amorphous InGaZnO4, O atom (bonded to 1 In, 1 Ga and 1 Zn; to 1 In, 1 Ga and 2 Zn without the defect; 1.92 Å from the defect) at interstitial H (charge -1; as a hydroxyl; nearest metals Ga at 2.4 Å, In at 2.5 Å, In at 2.7 Å, In at 2.9 Å and In at 3.1 Å) by r2SCAN (remark: not checked against measurements; a learned potential made the glass; metals trap two of the electrons, and in HSE06 such forms are almost never as stable as charge +1; includes a lasting rearrangement of the glass; without the cell's charged background, about 0.2 eV higher per unit of positive charge; with the core hole its sign may differ) → initial-state O 1s core-level binding energy shift relative to the O average in the defect-free film 0.23 eV, initial-state O 1s core-level binding energy shift relative to the same atom in the defect-free structure -0.66 eV